Calculated properties

formula, system, theory, remark, O 1s XPS binding energy shift (initial-state approximation) referenced to the mean of all O sites in the defect-free film [eV], "O 1s binding energy shift in the initial-state approximation, relative to the same atom without the defect [eV]"
amorphous InGaZnO4, "O atom (bonded to 3 In and 1 Zn; 3.21 Å from the defect) at an O vacancy (charge 0; the missing O was bonded to 2 In, 1 Ga and 1 Zn; nearest metals In at 2.0 Å, In at 2.1 Å, Ga at 2.4 Å, Zn at 2.4 Å and In at 3.2 Å)", DFT (r2SCAN), not checked against measurements; a learned potential made the glass; with the core hole its sign may differ, -0.34, -0.29